DFT results

amorphous HfO2 with 6.7 OH per 100 Å² of surface, reaction O-[C6H15Si]* + Hf(NMe2)4 → O-Hf(NMe2)3* + [C6H15Si]NMe2 (Hf(NMe2)4 = tetrakis(dimethylamido)hafnium) at a full inhibitor layer of butyl(dimethylamino)dimethylsilane (bound by SiMe2(nBu)(NMe2) + H* → SiC6H15* + C2H7N; 2.5 per nm²), less one molecule per cell,, slab cell with a surface area of 1.19 nm² | rev-vdW-DF2//r²SCAN+rVV10 (remark: not checked against measurements; one patch of a glass that a learned potential made; other bonds change too) | reaction energy with the products still adsorbed, referenced to the separated reactants: 0.29 eV | ΔE_rxn (separated reactants → separated products): -1.04 eV